Calculated properties

We ran DFT-r2SCAN on a-InGaZnO₄ with interstitial O (at a site where it rests at charge 0 as a peroxide ion, with O bonded to Ga at 1.86 Å, Ga at 2.25 Å, and O bonded to Zn at 1.92 Å) (remark: a learned potential made the glass; not checked against measurements, and a related check on crystals missed; a single hole may be bound too weakly; one site in one model; includes a lasting rearrangement of the glass) and found that its (−1/0) defect level below the bottom of the conduction band is 1.25 eV, its (−2/−1) defect level below the bottom of the conduction band is 0.91 eV, its (−1/0) defect level above the top of the valence band is 0.11 eV and its (−2/−1) defect level above the top of the valence band is 0.45 eV.